Simulation summary

PBEsol on r2SCAN+rVV10 geometries gives a free-standing (110) film of 6 cation layers cut from tetragonal (P42/nmc) ZrO2 (indexed on a 3.6 × 3.6 × 5.2 Å cell, with 1 × (O replaced by NH) on each face per 26 Å² cell) (remark: not checked against measurements; it may have no barrier to the lower form; only metastable) a surface energy (mean of both faces, relative to the crystal and free NH3 and H2O at 0 K) of 2.38 J/m2, an energy relative to the bulk monoclinic (P21/c) phase and free NH3 and H2O at 0 K of 734.9 meV per cation and an energy change from the bare film (per O replaced by NH, taking up NH3 and giving off H2O, negative if favorable) of 0.924 eV.